DFT results

RPBE gives S substituting for Al at the metastable form of the Σ5 (310)[001] symmetric tilt grain boundary in θ-CuAl2 (one solute atom per 0.91 nm²) (remark: not checked against measurements; the solute relaxes over 1 Å off that site) a minimum segregation energy over all sites, relative to a substitutional site in bulk CuAl2 (negative if bound) of -1.45 eV.